At the optB88-vdW//r2SCAN+rVV10 level, the reaction SiMe2(C2H4CF3)(NMe2) → SiMe2(C2H4CF3)* + NMe2* (SiMe2(C2H4CF3)(NMe2) = (dimethylamino)dimethyl(3,3,3-trifluoropropyl)silane) on a-Al2O3 with an OH site density of 7.2 sites/nm² (1.11 nm² supercell) (remark: r2SCAN+rVV10 missed its lab check on barriers; crowded by its periodic images; one patch of a glass that a learned potential made; other bonds change too; the slab has a lower form) shows an energy barrier with respect to the adsorbed state of 1.54 eV and a transition-state energy referenced to the reactants at infinite separation of -0.04 eV.
According to optB88-vdW//r2SCAN+rVV10, the reaction CHO2* + H2O → HCOOH + OH* at a full inhibitor layer of HCOOH (bound by HCOOH + NH2* → CHO2* + NH3; 4.3 per nm²) on a-Si3N4 surface bearing 4.3 NH2 groups and 4.3 NH groups per nm² (1.16 nm² supercell) (remark: r2SCAN+rVV10 missed its lab check on layers' densities and losses; its edge-sharing tetrahedra may be unusually reactive; one patch of a glass that a learned potential made; the slab has a lower form) has an energy barrier with respect to the adsorbed state of 0.78 eV, a transition-state energy referenced to the reactants at infinite separation of 0.28 eV, an E(adsorbed products) − E(separated reactants) of -0.22 eV, a reaction energy from the separated reactants to the separated products of -0.07 eV and a desorption energy of the gaseous by-product of 0.15 eV.
At the ωB97M-V//r2SCAN+rVV10 level, the ligand transfer F* + HBr → Br* + HF, which hands Br to the added Al atom (originally bonded to 5 F) on α-AlF3(01-12) plus one AlF3 unit (1.92 nm² surface cell) (remark: r2SCAN+rVV10 missed its lab check on barriers; the barrier may be largely the molecule's release from another site) shows a reaction barrier with respect to the adsorbed reactant of 1.56 eV, an energy of the TS referenced to the separated reactants of 0.72 eV and an E_a,rev (from the adsorbed products) of 0.63 eV.
At the HSE06-D3(BJ)//r2SCAN+rVV10 with a ωB97M-V cluster correction level, the reaction GeH3C4H9(g) → GeH2C4H9* + H* (dissociative adsorption) at two bonded surface atoms (bare Si and bare Si) on otherwise H-covered Si(110) (1.25 nm² cell) (remark: r2SCAN+rVV10 missed its lab check on barriers) shows an activation energy with respect to the adsorbed reactant of 0.80 eV, an apparent barrier referenced to separated reactants of 0.07 eV and an E_a,overall (largest energy increase from any state to a later one) of 0.80 eV.